First-principles data

GaAs(110) slab, initially bare, with Cl surface coverage of 13.3 atoms per square nanometre, reaction 1/2 Cl2(g) → Cl(surface), 1.35 nm² surface cell
functional: rev-vdW-DF2//r2SCAN+rVV10
remark: r2SCAN+rVV10 missed its lab check on metals; a rebuilt layer, which a real surface needn't reach
cumulative average reaction energy up to this coverage, starting from zero: -1.53 eV
mean reaction energy between 11.8 nm⁻² and this coverage: -1.30 eV

initially bare Rh(100), after adsorbing 3.5 S per nm², reaction 1/2 S2(g) → S(surface), 1.15 nm² cell
functional: rev-vdW-DF2//r2SCAN+rVV10
remark: r2SCAN+rVV10 missed its lab check
cumulative average reaction energy up to this coverage, starting from zero: -3.68 eV
mean reaction energy between 0.9 nm⁻² and this coverage: -3.68 eV

niobium (110) surface, bare before adsorption, with 9.8 × 10¹⁴ I atoms/cm² adsorbed, reaction 1/2 I2(g) → I(surface), 0.92 nm² surface cell
functional: r2SCAN+rVV10
remark: this method missed its lab check; a rebuilt layer, which a real surface needn't reach
cumulative average reaction energy up to this coverage, starting from zero: -2.20 eV
mean reaction energy between 6.5 nm⁻² and this coverage: -0.72 eV

initially bare 4H-SiC(11-20), after adsorbing 7.5 F per nm², reaction F(g) → F(surface), 1.07 nm² cell
functional: RPBE//r2SCAN+rVV10
remark: r2SCAN+rVV10 missed its lab check on metals
cumulative average reaction energy up to this coverage, starting from zero: -5.05 eV

originally adsorbate-free Si(100) with buckled dimer rows in p(2×2) order, with 6.8 N nm⁻² added by adsorption, reaction 1/2 N2(g) → N(surface), 1.18 nm² surface cell
functional: HSE06//r2SCAN+rVV10
remark: r2SCAN+rVV10 missed its lab check on metals; a rebuilt layer, which a real surface needn't reach
cumulative average reaction energy up to this coverage, starting from zero: -1.21 eV
mean reaction energy between 3.4 nm⁻² and this coverage: -1.20 eV

diamond(111), with one H on each top C atom, after replacing 1.1 H per nm² by Cl, reaction H(surface) + HCl(g) → Cl(surface) + H2(g), 0.88 nm² surface cell
functional: HSE06//r2SCAN+rVV10
remark: r2SCAN+rVV10 missed its lab check on metals
cumulative average reaction energy up to this coverage, starting from zero: 0.90 eV

initially clean rutile SnO2(110) with 2.3 O atoms per nm² each replaced by 2 Br atoms, reaction O(surface) + Br2(g) → 2 Br(surface) + 1/2 O2(g), 1.29 nm² surface cell
functional: rev-vdW-DF2//r2SCAN+rVV10
remark: not checked against measurements; sensitive to the slab's thickness
cumulative average reaction energy up to this coverage, starting from zero: -0.62 eV

initially bare Ru(10-10), after adsorbing 13.1 N per nm², reaction N(g) → N(surface), 0.92 nm² cell
functional: r2SCAN+rVV10
remark: this method missed its lab check; a rebuilt layer, which a real surface needn't reach; r2SCAN+rVV10's magnetism here may be an artefact
cumulative average reaction energy up to this coverage, starting from zero: -5.15 eV

originally adsorbate-free Ge(100) with buckled dimer rows in p(2×2) order, with 9.4 S nm⁻² added by adsorption, reaction H2S(g) → S(surface) + H2(g), 1.28 nm² surface cell
functional: r2SCAN+rVV10
remark: this method missed its lab check on metals; a rebuilt layer, which a real surface needn't reach
cumulative average reaction energy up to this coverage, starting from zero: -0.88 eV

initially bare CoSi2(111), ending in a Si-Co-Si trilayer, after adsorbing 12.8 O per nm², reaction O(g) → O(surface), 1.10 nm² cell
functional: RPBE//r2SCAN+rVV10
remark: not checked against measurements; a rebuilt layer, which a real surface needn't reach
cumulative average reaction energy up to this coverage, starting from zero: -6.42 eV

initially bare α-Al2O3(1-102), after replacing 6.6 O per nm² by S, reaction O(surface) + 1/2 S2(g) → S(surface) + 1/2 O2(g), 1.22 nm² surface cell
functional: HSE06//r2SCAN+rVV10
remark: not checked against measurements; a rebuilt layer, which a real surface needn't reach
cumulative average reaction energy up to this coverage, starting from zero: 2.29 eV

clean SrO-terminated tetragonal SrTiO3(001) surface after substitution of 5.0 O nm⁻² by 2 Br each, reaction O(surface) + 2 HBr(g) → 2 Br(surface) + H2O(g), 1.21 nm² surface cell
functional: HSE06//r2SCAN+rVV10
remark: not checked against measurements; a rebuilt layer, which a real surface needn't reach
cumulative average reaction energy up to this coverage, starting from zero: -2.39 eV
mean reaction energy between 2.5 nm⁻² and this coverage: -1.61 eV